Calculated properties

[r2SCAN] Cu3Ni (No. 187): electronic DOS in a window of about ±0.2 eV centered on the Fermi energy = 0.488 states/eV per atom, mean magnitude of the group velocity on the Fermi surface = 5.730 10⁵ m/s, direction-averaged Drude plasma frequency = 6.583 eV, unscreened plasma energy in the basal plane = 6.917 eV, ωp ∥ c = 5.859 eV, ⟨ρλ⟩ (orientational average) = 7.208 10⁻¹⁶ Ω m²
[PBEsol] Al2AgTi (No. 123): lattice parameter along the a axis = 4.071 Å, lattice constant c = 3.792 Å, ρ = 5.539 g/cm³, nearest-neighbor distance averaged over all atoms = 2.782 Å
[PBEsol+SOC] YP (No. 225): electronic DOS in a window of about ±0.2 eV centered on the Fermi energy = 0.113 states/eV per atom
[PBE0@PBE] calcite CaCO3 (No. 167): theoretical smallest valence-to-conduction band gap at the same k-point = 8.154 eV
[PBEsol] Ta3W (No. 123), constrained to the WMo3 lattice: electronic DOS in a window of about ±0.2 eV centered on the Fermi energy = 0.887 states/eV per atom, mean magnitude of the group velocity on the Fermi surface = 6.609 10⁵ m/s, direction-averaged Drude plasma frequency = 9.286 eV, unscreened plasma energy in the basal plane = 9.308 eV, ωp ∥ c = 9.241 eV, ⟨ρλ⟩ (orientational average) = 4.622 10⁻¹⁶ Ω m²
[PBEsol+D3] HgCd2SSe2 (No. 119) (remark: doubtful: the gap is so narrow that the bands may be inverted): hole effective mass (harmonic mean over directions) = 0.081 m_0
[LAK] MgAl2O4 spinel (Fd-3m): effective mass of electrons = 0.39 m_0
[r2SCAN] NaSbF6 (Fm-3m), +1.5% uniaxial strain along [111]: theoretical electronic band gap = 6.10 eV